DFT results

When the (11-20) surface of SrAuP (P63/mmc) (8.6 Å film) is calculated with sX-LDA, the conduction band minimum below the vacuum level is 3.17 eV.

We ran DD-r2SCANH on a neutral vacancy on the Tl sublattice (site 1 of 2) in Tl<sub>6</sub>SI<sub>4</sub> (#128) (44 atoms per supercell) (remark: doubtful) and found that its M<sub>tot</sub> per cell is 1 Bohr magnetons.

We ran PBEsol on a substitutional Br impurity at the Se site (next to 2 Ge and 1 Sn) in a sheet of ordered Sn<sub>0.5</sub>Ge<sub>0.5</sub>Se (1/16 substitution) and found that its calculated largest E<sub>g</sub> near the Fermi energy is 0.289 eV and its calculated E<sub>LUMO</sub> − E<sub>HOMO</sub> is 0.000 eV.

When a neutral vacancy on the Te sublattice (4-fold site) in Sc<sub>4</sub>AsTe<sub>4</sub> (#12) (27 atoms per supercell) is calculated with r²SCAN, the average outward relaxation of the first-neighbor shell around the defect is 0.156 Å and the maximum host-atom displacement is 0.239 Å.

We ran HSE06 on the (11-20) face of ordered SnS<sub>0.2</sub>Te<sub>0.8</sub> (#166) (4.4 Å slab) (remark: doubtful: it includes the strain energy of another functional's geometry) and found that its surface energy is 0.11 J m⁻².

When the (1 0 0) face of Nb<sub>4</sub>N<sub>5</sub> (#87) (10.2 Å slab) is calculated with r²SCAN, the workfunction is 3.00 eV.

When a neutral vacancy on the Si sublattice (next to 1 Ge, 1 Si and 2 Sn) in Sn<sub>3</sub>Ge<sub>3</sub>Si (#8) (42 atoms per supercell) is calculated with r²SCAN (remark: doubtful: a label or description may not fit the structure that was computed), the average outward relaxation of the first-neighbor shell around the defect is -0.581 Å.

When LuTi<sub>15</sub>Co<sub>16</sub> (#225) is calculated with PBEsol, the DOS near E<sub>F</sub> (about ±0.4 eV) is 1.104 states/eV per atom, the degree of spin polarisation around E<sub>F</sub> is 9.17 % and the highest spin magnetic moment among all atomic sites is 0.747 Bohr magnetons.

When HgAsP (#160) is calculated with mTASK, the hole effective mass m<sub>h</sub>* harmonically averaged over directions is 0.283 m_e.

We ran LDA on Ca<sub>2</sub>Ru<sub>4</sub>B<sub>2</sub>SnSi<sub>3</sub> (#107) and found that its calculated band gap E<sub>g</sub> is 0.00 eV.

We ran rigid-ion Morse (force field) on Mg<sub>3</sub>ZnGe<sub>2</sub>O<sub>8</sub> (#166) and found that its cell volume per atom is 10.3 A^3/atom.

We ran optB88-vdW on a substitutional Na impurity at the Pd site in kotulskite (PdTe) (1/16 substitution) (remark: doubtful: it includes the strain energy of another functional's geometry) and found that its ΔE<sub>sub</sub> is -0.59 eV.